Computed values

compound	space group	case	theory	remark	result	expt.
AcMgAgBiAs	P3m1	(01-11) facet	r²SCAN+rVV10	may be polar	surface formation energy 0.62 J m-2	-
FrFe2Cl7	C2/m	-	r²SCAN+U	-	largest site-resolved magnetic moment 4.05 μB; saturation magnetic polarisation Js 0.00 T; energy change from FM to the most stable non-FM ordering -1 meV per magnetic atom	-
BaFe2Al9	P6/mmm	-	DFT (r2SCAN)	-	largest site-resolved magnetic moment 1.19 μB; saturation magnetic polarisation Js 0.00 T; absolute value of the spin polarization at EF 0.00 %; energy change from FM to the most stable non-FM ordering -29 meV per magnetic atom	-
KMgSb	P4/nmm	-	G0W0 with spin-orbit coupling	-	computed electronic band gap 2.28 eV	-
SrCuCoF7	C2/c	-	r²SCAN+U	-	largest site-resolved magnetic moment 3.00 μB; saturation magnetic polarisation Js 0.00 T; energy change from FM to the most stable non-FM ordering -30 meV per magnetic atom	-
KOsBeH7	C2	-	DFT (r2SCAN)	-	volumetric mass density 3.23 g/cm³; E_compound − E_competing phases -31 meV per atom; cohesive energy per atom 3.13 eV per atom	-
HfSi6	Cmcm	-	DFT (r2SCAN)	-	heat of formation -0.09 eV per atom	-
α-SbO2	-	-	DFT (r2SCAN)	-	bulk elastic modulus 106 GPa	bulk modulus 143 GPa (α)
full-Heusler Ba2AuSb	-	-	DD-r²SCANH with spin-orbit coupling	-	DD-r2SCANH minimum direct gap minus fundamental gap 0.15 eV	-
Co2Fe6VO8(PO4)3	Pm	-	r²SCAN+U	-	bulk elastic modulus 131 GPa	-
Fe9Ni2Pt5	P4/mmm	(221) facet	DFT (r2SCAN)	-	WF 4.86 eV	-
YZr2Te3	P63/mmc	-	r²SCAN+rVV10	-	average volume per atom 25.5 Å3/atom	-